- ZrTa3Pt2Ge4 in No. 8: r²SCAN+SOC density of states within about 0.2 eV of the Fermi level 0.355 states/eV per atom
- Na2ScBiSe2S2 in No. 10, (001)-plane biaxial strain: +1%: DFT (r2SCAN) onset of strong absorption (10 per μm) 2.644 eV, reflectance at 589 nm 27.66 %, refractive index at 589 nm 3.219, extinction coefficient at 589 nm 0.001, refractive index at 193 nm 0.808, extinction coefficient at 193 nm 1.555